Q: What does RPBE-D3//r²SCAN+rVV10 give for GaEt3 adsorbed on bare monoclinic HfO2(001) (0.95 intact molecules per nm²) (remark: not checked against measurements; the surface is metastable, as it has a lower form)?
A: The adsorption energy (negative if bound) is -1.37 eV.